At the PBEsol + SOC + Landauer transport level, F at the Σ5 (210)[001] symmetric tilt grain boundary in fcc Ir (substituting for Ir, 6.05 solute atoms per nm²) (remark: the same calculation in r2SCAN missed its lab check on pure metals' clean boundaries; the solute changed the boundary's structure) shows a specific resistance added to the clean boundary's of 0.282 fΩ m², a specific resistance of 0.781 fΩ m², a mean electron reflection probability of 60.4 % and a Landauer conductance per area of 0.7740 ×10¹⁵ S/m².
According to PBE0-D3(BJ)//ωB97X-D3(BJ), the gas-phase dissociation MoCp2H2 → MoCpH2 + Cp (remark: not checked against measurements) has a bond dissociation energy at 0 K of 4.88 eV.